* AuAgPdSn (space group Ama2): PBEsol atomic volume 17 Å³/atom
* Pr2Zr2O5S2 (space group I4/mmm), under an applied pressure of 7.5 GPa: r²SCAN (remark: doubtful: the cell isn't fully relaxed) max. atomic spin moment ms 1.860 Bohr magnetons
* Pt2Si3 (space group P63/mmc), biaxial ε∥ = +3%, (10-10) plane: r²SCAN (remark: doubtful) E_strain 23.13 meV per atom
* AgInSe2 (space group R-3m): HISS second-order elastic constant C11 114.4 GPa, second-order elastic constant C12 48.04 GPa, second-order elastic constant C13 43.93 GPa, second-order elastic constant C33 92.89 GPa, second-order elastic constant C44 -5.79 GPa